Calculated properties

an O vacancy near the interface of amorphous La2O3 on amorphous SiO2, 2.2 Å into the amorphous La2O3 from interface 2, at a site bonded to 4 La by TASK (remark: one site in one model; shallow levels aren't counted; a lower structure may be missing) → stable charge state at the VBM of amorphous La2O3 2 e, q at EF = E_CBM of amorphous La2O3 0.00 e